We ran r2SCAN on TiAc2Ge2O9 [No. 23] and found that its ε(0) is 22.

We ran r2SCAN on rhombohedral AlBiO3 [No. 161] and found that its ε(0) is 48. As measured, it has a static permittivity of 94.2 (rhombohedral, ceramic, 298 K).

We ran r2SCAN on Ti5Na2O11 [No. 12] and found that its ε(0) is 41.

When LiLuO2 [I41/amd] is calculated with r2SCAN, the ε(0) is 22.

When Sn2Mg2ScLi [No. 115] is calculated with r2SCAN, the ε(0) is 19.

We ran r2SCAN+rVV10 on Li4Ge3Te6 [C2] and found that its ε(0) is 40.

We ran r2SCAN+rVV10 on Ag2LiCs3Te3 [No. 63] and found that its ε(0) is 8.

When Pb2BaF6 [No. 139] is calculated with HSE06, the ε(0) is 51.

When AuLiS [No. 63] is calculated with r2SCAN+rVV10, the ε(0) is 10.

When Bi2ZnPdO6 [P21/c] is calculated with PBEsol, the ε(0) is 38.

When chalcopyrite BeCN2 is calculated with r2SCAN, the ε(0) is 7.

We ran r2SCAN+rVV10 on KIBrCl [No. 12] and found that its ε(0) is 10.

When hydrogen peroxide (H2O2) [No. 92] is calculated with HSE06, the ε(0) is 3.

When Nb2O5 [P1] is calculated with r2SCAN, the ε(0) is 31. In the lab, Nb2O5 (amorphous) shows a static permittivity of 41.4 (ac value).

We ran r2SCAN on Na2UO4 [Pbam] and found that its ε(0) is 10.

When Co2AsP3 [P21] is calculated with r2SCAN, the ε(0) is 31.